## orthorhombic SbTaO₄ (Cmc2₁)
PET-OMAD-S (machine-learned potential) results
B0: 70 GPa